{"compound": "Ni₃Fe", "space_group": "P4/nmm", "system": "(100) surface, d_slab = 6.1 Å", "method": "HSE06", "electronic density of states near the Fermi level (within about 0.2 eV) [states/eV per atom]": 0.296, "spin polarisation near the Fermi level [%]": -29.50, "highest spin moment of any atom [μB]": 3.266}
{"compound": "B20 PdAl", "system": "point defect Fe_Al, 1 out of 16", "method": "HSE06", "energy of substitution [eV]": 1.8}
{"compound": "α-PbO₂", "method": "BLYP+D3(BJ)", "remark": "doubtful: it relaxed to a cell whose proportions differ from the given one's by over 8%", "E_f [eV/atom]": -1.0, "experiment": "formation enthalpy -0.91817 eV/atom (α, orthorhombic, 298 K)"}
{"compound": "Ag₅ZnIn", "space_group": "P4/mmm", "method": "PBEsol", "electronic density of states near the Fermi level (within about 0.4 eV) [states/eV per atom]": 0.336}
{"compound": "CsFeMo₂O₈", "space_group": "P3̄m1", "system": "point defect V_O⁰ (3-fold site), 36-site supercell", "method": "HISS", "remark": "not the ground state; doubtful", "computed max. energy gap near EF [eV]": 1.347}
{"compound": "LaTi₂Ga₄", "space_group": "I4/mmm", "system": "(101) surface, d_slab = 12.7 Å", "method": "WC", "remark": "doubtful: it includes the strain energy of another functional's geometry", "surface energy γ [J/m2]": 1.4}
{"compound": "Sc₆CoAg₂", "space_group": "Amm2", "method": "BEEF-vdW", "electronic density of states near the Fermi level (within about 0.4 eV) [states/eV per atom]": 1.480}
{"compound": "MgCd₂Hg₄Te₇", "space_group": "P1", "system": "point defect In_Cd (site 2 of 2), 1 out of 4", "method": "PBEsol", "remark": "doubtful", "energy of substitution [eV]": 0.6}